DFT results

r2SCAN run on ordered Zr0.5Ti0.5N (No. 12) finished: average distance from Zr to its 6 nearest neighbors = 2.243 Å
r2SCAN run on ordered Zr0.5Ti0.5Si0.5Ge0.5 (No. 6) finished: average distance from Zr to its 6 nearest neighbors = 2.763 Å
PBE run on ZrSnHf2O8 (Cmmm), 2 + 2 superlattice finished: average distance from Zr to its 6 nearest neighbors = 2.116 Å